First-principles data

Formula, System, Method, Remark, Result
aminated (001) surface of monoclinic HfO2 with 3.8 bridging NH2 and 3.8 bridging OH groups per nm², "O atom (bonded to H and C; donating an H bond to O) of intact adsorbed hexafluoroacetylacetone (enol), coverage 0.95 per nm²", r2SCAN on r2SCAN+rVV10 geometries, "the surface is metastable, as it has a lower form; at best metastable, as a reacted form is lower; a bond of the surface opens", "Q_Bader of O (ground state) -1.21 e; Q_Bader of O (final state, incl. core-hole charge) -0.72 e; core-hole-induced increase in the adsorbate's Bader electron count (overestimates CT) 0.16"
α-cristobalite SiO2(101) with 4.9 single silanols per nm², "surface O atom (bonded to Si, and to Hf of the adsorbate; 0.3 Å below the adsorbate-free surface's top heavy atom) beside the adsorbed product of the step O-Hf(OEt)3* → O-HfH(OEt)2* + MeCH=O (earlier: Hf(OEt)4 monomer binds at O-H and loses OEt as EtOH), coverage 0.61 per nm²", r2SCAN on r2SCAN+rVV10 geometries, the product may have lower forms, "Q_Bader of O (ground state) -1.47 e; Q_Bader of O (final state, incl. core-hole charge) -0.83 e"
hydroxyl-covered (0001) face of alpha-Al2O3 bearing 15.3 bridged OH groups per square nanometre, "surface O atom (bonded to H and 2 Al, and to Al of the adsorbate; 0.1 Å above the adsorbate-free surface's top heavy atom) beside the adsorbed product of the step O-H* + O-AlEt2* → (O)2AlEt* + C2H6 (earlier: AlEt3 monomer binds at O-H and loses Et as C2H6), coverage 0.73 per nm²", r2SCAN on r2SCAN+rVV10 geometries, the product may have lower forms, "Q_Bader of O (ground state) -1.51 e; Q_Bader of O (final state, incl. core-hole charge) -0.95 e"